{"compound": "Au2As", "space_group": "Fm-3m", "method": "PBEsol", "lowest ω_opt(Γ) (< 0 if imaginary) [1/cm]": 79.03}
{"compound": "PtF2Br2", "space_group": "Cmmm", "method": "HSE06+D3(BJ)", "lowest ω_opt(Γ) (< 0 if imaginary) [1/cm]": 86.80}
{"compound": "Mn2Fe2Ni", "space_group": "I4mm", "method": "SevenNet-0 (machine-learned potential)", "lowest ω_opt(Γ) (< 0 if imaginary) [1/cm]": 129.2}
{"compound": "Heusler TiCo2Ga", "system": "(001) in-plane biaxial strain of +1.5%", "method": "r2SCAN", "lowest ω_opt(Γ) (< 0 if imaginary) [1/cm]": 214.6}
{"compound": "Ba2CuO3", "space_group": "Immm", "system": "(001) in-plane biaxial strain of -0.75%", "method": "r2SCAN", "lowest ω_opt(Γ) (< 0 if imaginary) [1/cm]": 89.88}
{"compound": "Ti4RuAg", "space_group": "P4/mmm", "method": "HSE03", "lowest ω_opt(Γ) (< 0 if imaginary) [1/cm]": 89.75}
{"compound": "BaZnSi", "space_group": "P6_3/mmc", "method": "MACE-MPA-0 (machine-learned potential)", "lowest ω_opt(Γ) (< 0 if imaginary) [1/cm]": 65.20}
{"compound": "AlSiTe", "space_group": "R-3m", "method": "r2SCAN+rVV10", "lowest ω_opt(Γ) (< 0 if imaginary) [1/cm]": 45.44, "average lattice thermal conductivity at 300 K [W/(m K)]": 21.18, "κ_ph(300 K) perpendicular to the c axis [W/(m K)]": 30.75, "average lattice thermal conductivity of the isotopically pure crystal at 300 K [W/(m K)]": 23.58}